Simulation summary

When ZnSnCl6 (R-3) is calculated with MACE-MPA-0 (machine-learned potential), the bulk modulus is 19 GPa.